Simulation summary

crystal & symmetry & theory & mean atomic volume [A^3/atom] \\
\hline
trigonal Mg$_{2}$STe & P3m1 & PET-OMAD-S (machine-learned potential) & 27.5 \\